DFT results

Within RPBE//rev-vdW-DF2, the (110) facet of CoSi2, Co/Si-terminated, with adsorbed NH (simulation cell of 1.21 nm² in the surface plane) (remark: not checked against measurements; the surface itself rearranges; at best metastable in rev-vdW-DF2) is found to have an E_f per adsorbate at 12.4 nm⁻² (average, referenced to NH3(g) and H2(g)) of 0.24 eV.
Within r²SCAN+rVV10//rev-vdW-DF2, adsorbed layer of I atoms on Cu(111) (simulation cell of 0.9 nm² in the surface plane) is found to have an E_f per adsorbate at 1.1 nm⁻² (average, referenced to I2(g)) of -2.08 eV, an E_f per adsorbate at 2.2 nm⁻² (average, referenced to I2(g)) of -2.09 eV, an E_f per adsorbate at 3.3 nm⁻² (average, referenced to I2(g)) of -2.09 eV, an E_f per adsorbate at 4.4 nm⁻² (average, referenced to I2(g)) of -2.09 eV, an E_f per adsorbate at 5.5 nm⁻² (average, referenced to I2(g)) of -1.96 eV and an E_f per adsorbate at 6.7 nm⁻² (average, referenced to I2(g)) of -1.79 eV.
Within RPBE//rev-vdW-DF2, an adlayer of IrCp on Si-terminated IrSi(011) (axes b < a < c) (simulation cell of 1.57 nm² in the surface plane) (remark: not checked against measurements) is found to have a mean energy of formation per adsorbate from Ir(s), CH4(g) and H2(g) at 4.4 per nm² of 7.25 eV.
layer of I adatoms on the Si-terminated (112) surface of tetragonal MoSi2 (simulation cell of 1.24 nm² in the surface plane) was studied in optB88-vdW//rev-vdW-DF2 (remark: not checked against measurements), where its E_f per adsorbate at 0.8 nm⁻² (average, referenced to I2(g)) equals -1.63 eV, its E_f per adsorbate at 1.6 nm⁻² (average, referenced to I2(g)) equals -1.61 eV, its E_f per adsorbate at 3.2 nm⁻² (average, referenced to I2(g)) equals -1.56 eV and its E_f per adsorbate at 4.8 nm⁻² (average, referenced to I2(g)) equals -1.51 eV.
N/TaSi2(10-12) adlayer system with atomic N on the Si termination (simulation cell of 1.53 nm² in the surface plane) was studied in rev-vdW-DF2 (remark: not checked against measurements; the surface itself rearranges; may be far too high, as forms that rebuild the surface were set aside), where its E_f per adsorbate at 16.4 nm⁻² (average, referenced to N2(g)) equals -0.75 eV.
Within optB88-vdW//rev-vdW-DF2, an adlayer of atomic Co on Al/Co-terminated CoAl(110) (0.91 nm² cell) (remark: not checked against measurements; the program warned about an electronic state) is found to have an average formation energy per adsorbed species at 1.1 per square nanometre, referred to solid cobalt of 0.91 eV.
Within optB88-vdW//rev-vdW-DF2, an adlayer of Cp on Al-terminated Al3Ta(110) (1.86 nm² cell) (remark: not checked against measurements) is found to have an E_f per adsorbate at 0.5 nm⁻² (average, referenced to CH4(g) and H2(g)) of 4.84 eV, an E_f per adsorbate at 1.1 nm⁻² (average, referenced to CH4(g) and H2(g)) of 4.86 eV, an E_f per adsorbate at 1.6 nm⁻² (average, referenced to CH4(g) and H2(g)) of 4.87 eV, an E_f per adsorbate at 2.2 nm⁻² (average, referenced to CH4(g) and H2(g)) of 4.89 eV, an E_f per adsorbate at 2.7 nm⁻² (average, referenced to CH4(g) and H2(g)) of 5.03 eV and an E_f per adsorbate at 3.2 nm⁻² (average, referenced to CH4(g) and H2(g)) of 5.13 eV.
an adlayer of TiCp on Si-terminated C49-TiSi2(021) (axes a < c < b) (simulation cell of 1.36 nm² in the surface plane) was studied in RPBE//rev-vdW-DF2 (remark: not checked against measurements; at best metastable in rev-vdW-DF2), where its mean energy of formation per adsorbate from Ti(s), CH4(g) and H2(g) at 4.4 per nm² equals 5.79 eV.
Within optB88-vdW//rev-vdW-DF2, a layer of adsorbed NH2 on aluminum-terminated RuAl (100) (simulation cell of 1.07 nm² in the surface plane) (remark: not checked against measurements; the surface itself rearranges) is found to have an E_f per adsorbate at 9.3 nm⁻² (average, referenced to NH3(g) and H2(g)) of -0.92 eV, an E_f per adsorbate at 11.2 nm⁻² (average, referenced to NH3(g) and H2(g)) of -0.81 eV, an E_f per adsorbate at 13.0 nm⁻² (average, referenced to NH3(g) and H2(g)) of -0.51 eV and an E_f per adsorbate at 14.0 nm⁻² (average, referenced to NH3(g) and H2(g)) of -0.34 eV.
Within r²SCAN+rVV10//rev-vdW-DF2, adsorbed CH2CHCH2 on the Ni-terminated (100) surface of δ-Ni2Si (axis setting b < a < c) (simulation cell of 1.05 nm² in the surface plane) (remark: not checked against measurements) is found to have an E_f per adsorbate at 1.0 nm⁻² (average, referenced to CH4(g) and H2(g)) of 2.17 eV, an E_f per adsorbate at 1.9 nm⁻² (average, referenced to CH4(g) and H2(g)) of 2.16 eV, an E_f per adsorbate at 2.9 nm⁻² (average, referenced to CH4(g) and H2(g)) of 2.19 eV, an E_f per adsorbate at 3.8 nm⁻² (average, referenced to CH4(g) and H2(g)) of 2.31 eV, an E_f per adsorbate at 4.8 nm⁻² (average, referenced to CH4(g) and H2(g)) of 2.65 eV and an E_f per adsorbate at 5.7 nm⁻² (average, referenced to CH4(g) and H2(g)) of 2.97 eV.
Within RPBE//rev-vdW-DF2, an adlayer of EtCp on Al/Ni-terminated NiAl(110) (1.64 nm² cell) (remark: not checked against measurements) is found to have an E_f per adsorbate at 0.6 nm⁻² (average, referenced to CH4(g) and H2(g)) of 8.72 eV, an E_f per adsorbate at 1.2 nm⁻² (average, referenced to CH4(g) and H2(g)) of 8.85 eV, an E_f per adsorbate at 1.8 nm⁻² (average, referenced to CH4(g) and H2(g)) of 8.79 eV, an E_f per adsorbate at 2.4 nm⁻² (average, referenced to CH4(g) and H2(g)) of 8.90 eV and an E_f per adsorbate at 4.3 nm⁻² (average, referenced to CH4(g) and H2(g)) of 9.21 eV.
Within rev-vdW-DF2, adsorbed layer of B atoms on Ir(211) (simulation cell of 1.09 nm² in the surface plane) is found to have an E_f per adsorbate at 0.9 nm⁻² (average, referenced to BH3(g) and H2(g)) of -2.22 eV, an E_f per adsorbate at 3.7 nm⁻² (average, referenced to BH3(g) and H2(g)) of -2.02 eV, an E_f per adsorbate at 5.5 nm⁻² (average, referenced to BH3(g) and H2(g)) of -1.74 eV and an E_f per adsorbate at 23.8 nm⁻² (average, referenced to BH3(g) and H2(g)) of -1.25 eV.
Within r²SCAN+rVV10//rev-vdW-DF2, CH2CHCH2 adsorbed on PtSi(011) with Si termination (axes b < a < c) (simulation cell of 1.58 nm² in the surface plane) (remark: not checked against measurements; the surface itself rearranges; a forced packing, past saturation) is found to have an E_f per adsorbate at 8.2 nm⁻² (average, referenced to CH4(g) and H2(g)) of 3.39 eV and an E_f per adsorbate at 8.9 nm⁻² (average, referenced to CH4(g) and H2(g)) of 3.66 eV.
an adlayer of Cp on Mo(110) (1.75 nm² cell) was studied in r²SCAN+rVV10//rev-vdW-DF2 (remark: not checked against measurements), where its E_f per adsorbate at 0.6 nm⁻² (average, referenced to CH4(g) and H2(g)) equals 3.98 eV, its E_f per adsorbate at 1.1 nm⁻² (average, referenced to CH4(g) and H2(g)) equals 4.00 eV, its E_f per adsorbate at 1.7 nm⁻² (average, referenced to CH4(g) and H2(g)) equals 4.05 eV, its E_f per adsorbate at 2.3 nm⁻² (average, referenced to CH4(g) and H2(g)) equals 4.10 eV, its E_f per adsorbate at 2.9 nm⁻² (average, referenced to CH4(g) and H2(g)) equals 4.17 eV and its E_f per adsorbate at 3.4 nm⁻² (average, referenced to CH4(g) and H2(g)) equals 4.38 eV.
Within r²SCAN+rVV10//rev-vdW-DF2, the N adatom layer on the NiSi (010) facet with mixed nickel/silicon termination (axis convention b < a < c) (simulation cell of 1.16 nm² in the surface plane) (remark: not checked against measurements; the surface itself rearranges; lies above a mixture of thinner and denser layers in rev-vdW-DF2) is found to have an E_f per adsorbate at 14.7 nm⁻² (average, referenced to N2(g)) of -0.51 eV.
a layer of atomic hydrogen adsorbed on silicon-terminated HfSi(210) (cell axes ordered b < c < a) (simulation cell of 1.07 nm² in the surface plane) was studied in optB88-vdW//rev-vdW-DF2 (remark: not checked against measurements; the surface itself rearranges; at best metastable in rev-vdW-DF2), where its E_f per adsorbate at 23.4 nm⁻² (average, referenced to H2(g)) equals -0.02 eV.
an adlayer of Cp on Hf/N-terminated HfN(100) (1.03 nm² cell) was studied in rev-vdW-DF2 (remark: not checked against measurements), where its E_f per adsorbate at 1.0 nm⁻² (average, referenced to CH4(g) and H2(g)) equals 4.03 eV and its E_f per adsorbate at 1.9 nm⁻² (average, referenced to CH4(g) and H2(g)) equals 3.99 eV.
Within r²SCAN+rVV10//rev-vdW-DF2, CH adlayer on the Si-terminated WSi2(112) surface (tetragonal phase) (simulation cell of 1.24 nm² in the surface plane) (remark: not checked against measurements; the surface itself rearranges) is found to have an E_f per adsorbate at 4.8 nm⁻² (average, referenced to CH4(g) and H2(g)) of 1.02 eV, an E_f per adsorbate at 6.4 nm⁻² (average, referenced to CH4(g) and H2(g)) of 1.11 eV, an E_f per adsorbate at 8.0 nm⁻² (average, referenced to CH4(g) and H2(g)) of 1.19 eV, an E_f per adsorbate at 8.8 nm⁻² (average, referenced to CH4(g) and H2(g)) of 1.23 eV and an E_f per adsorbate at 11.3 nm⁻² (average, referenced to CH4(g) and H2(g)) of 1.60 eV.
NH adlayer on the Co(0001) surface (simulation cell of 0.85 nm² in the surface plane) was studied in r²SCAN+rVV10//rev-vdW-DF2 (remark: not checked against measurements; its magnetic state may differ from rev-vdW-DF2's), where its E_f per adsorbate at 4.7 nm⁻² (average, referenced to NH3(g) and H2(g)) equals -0.16 eV, its E_f per adsorbate at 7.1 nm⁻² (average, referenced to NH3(g) and H2(g)) equals -0.04 eV, its E_f per adsorbate at 9.4 nm⁻² (average, referenced to NH3(g) and H2(g)) equals 0.01 eV, its E_f per adsorbate at 11.8 nm⁻² (average, referenced to NH3(g) and H2(g)) equals 0.24 eV, its E_f per adsorbate at 14.1 nm⁻² (average, referenced to NH3(g) and H2(g)) equals 0.37 eV and its E_f per adsorbate at 15.3 nm⁻² (average, referenced to NH3(g) and H2(g)) equals 0.43 eV.
HCOO adlayer on the Ru(0001) surface (simulation cell of 1.02 nm² in the surface plane) was studied in RPBE//rev-vdW-DF2, where its average formation energy per adsorbate at a coverage of 9.8 nm⁻², relative to gas-phase H2O, CH4 and H2 equals 2.39 eV.
Within r²SCAN+rVV10//rev-vdW-DF2, an adlayer of atomic C on Si-terminated NiSi2(111) (1.15 nm² cell) (remark: not checked against measurements; the surface itself rearranges; lies above a mixture of thinner and denser layers in rev-vdW-DF2; may be far too high, as forms that rebuild the surface were set aside) is found to have an E_f per adsorbate at 5.2 nm⁻² (average, referenced to CH4(g) and H2(g)) of 2.99 eV.
Within RPBE//rev-vdW-DF2, atomic Co overlayer on CoSi(100) with both Co and Si exposed (simulation cell of 1.17 nm² in the surface plane) (remark: not checked against measurements; the surface itself rearranges; lies above a mixture of thinner and denser layers in rev-vdW-DF2) is found to have an average formation energy per adsorbed species at 5.1 per square nanometre, referred to solid cobalt of 0.67 eV.
Within optB88-vdW//rev-vdW-DF2, adsorbed P atoms on the Ru/Si-terminated RuSi(110) facet, CsCl prototype (simulation cell of 0.97 nm² in the surface plane) (remark: not checked against measurements) is found to have an E_f per adsorbate at 16.5 nm⁻² (average, referenced to PH3(g) and H2(g)) of -0.36 eV.
Within RPBE//rev-vdW-DF2, a layer of adsorbed CH3CH(CH3)O on aluminum-terminated Al3Ti (110) (simulation cell of 1.4 nm² in the surface plane) (remark: not checked against measurements; the surface itself rearranges) is found to have an average formation energy per adsorbate at a coverage of 5.7 nm⁻², relative to gas-phase CH4, H2O and H2 of 2.66 eV.